DFT results

According to r²SCAN, NbWMo₄ (space group Cmmm) has a cell volume per atom of 16 Å^3/atom. According to MACE-MPA-0 (machine-learned potential), LaNdBiO2 (space group P4/mmm) has a cell volume per atom of 23 Å^3/atom. According to HSE06, UPt₂Sn (space group P6₃/mmc) (remark: doubtful) has a cell volume per atom of 22 Å^3/atom. According to optB86b-vdW, BeSe2 (space group Pnnm) has a cell volume per atom of 18 Å^3/atom. At the HSE06+D3 level, hexagonal close-packed Ar (remark: doubtful: two programs disagree under rVV10) shows a cell volume per atom of 44 Å^3/atom. At the OFR2 level, V₄Fe₅Ga (space group P4/mmm) shows a cell volume per atom of 12 Å^3/atom. At the r²SCAN level, Ti₃MoAl₂ (space group P3̄m1) (+0.75% uniaxial strain parallel to [0001]) shows a cell volume per atom of 16 Å^3/atom. According to r²SCAN, InGa₂BP₄ (space group Imm2) has a cell volume per atom of 19 Å^3/atom. According to PBEsol, Ba₂IrPtS₆ (space group Fm3̄m) has a cell volume per atom of 22 Å^3/atom. According to r²SCAN, Nb6FeBi2 (space group P-62m) has a cell volume per atom of 19 Å^3/atom. At the r²SCAN level, SnGe (space group C2/m) (+1.6% biaxial strain in the (001) plane) shows a cell volume per atom of 29 Å^3/atom. At the mBEEF level, AlTaNi₂ (space group P4/mmm) shows a cell volume per atom of 13 Å^3/atom. At the EAM (force field) level, W₄Pd (space group Fmmm) shows a cell volume per atom of 16 Å^3/atom. According to PET-OMat-S (machine-learned potential), ZrMoSi (space group Pnma) ((100)-plane biaxial strain: -1%) has a cell volume per atom of 17 Å^3/atom. At the r²SCAN level, Cs₄RbKP₂ (space group P6̄2m) shows a cell volume per atom of 43 Å^3/atom. At the OFR2 level, InGaAs₂ (space group P3m1) shows a cell volume per atom of 25 Å^3/atom. At the r²SCAN level, Gd2Pd6In (space group P-3m1) (-1.5% uniaxial strain along [0001]) shows a cell volume per atom of 19 Å^3/atom. At the r²SCAN level, Cr4Al11 (space group P-1) shows a cell volume per atom of 15 Å^3/atom. According to PBEsol, Ni₄Pt₄Cu (space group I4/mmm) ((110)-plane biaxial strain: -1.5%) has a cell volume per atom of 13 Å^3/atom. At the HSE06 level, LiAu2 (space group Fd-3m) shows a cell volume per atom of 19 Å^3/atom. At the PBEsol level, Pb₃MgSnSe₅ (space group R3̄m) (ordering with R3̄m symmetry, 0% of pairs unlike) shows a cell volume per atom of 26 Å^3/atom. At the rVV10 level, C₆H₆N₂O₂Te (space group P1̄) ((001)-plane biaxial strain: -1%) shows a cell volume per atom of 11 Å^3/atom. At the PBEsol level, RbTaP₂O₈ (space group C2/m) (+1% uniaxial strain parallel to [001]) shows a cell volume per atom of 16 Å^3/atom. According to rVV10, C10H10I4N2Pt (space group C2/m) has a cell volume per atom of 15 Å^3/atom. At the HSE06 level, LiGeN (space group Pnma) shows a cell volume per atom of 26 Å^3/atom. At the PBEsol level, PbHg₂STe₂ (space group P3m1) shows a cell volume per atom of 32 Å^3/atom. At the PBEsol level, Zr₄TiTaN₆ (space group Amm2) ((100)-plane biaxial strain: +1%) shows a cell volume per atom of 11 Å^3/atom. At the LDA level, Cu2Cr3TaS8 (space group R-3m) (spins parallel) shows a cell volume per atom of 16 Å^3/atom. At the MEAM (force field) level, Ni₂FeCo (space group I4̄m2) shows a cell volume per atom of 11 Å^3/atom. According to r²SCAN+D3(BJ), W₂N₃ (space group P6₃/mmc) has a cell volume per atom of 11 Å^3/atom. According to MACE-MPA-0 (machine-learned potential), Sc₂SbSe (space group R3̄m) has a cell volume per atom of 23 Å^3/atom. According to PBEsol, Co2PtNiSi2 (space group P-4m2) has a cell volume per atom of 13 Å^3/atom.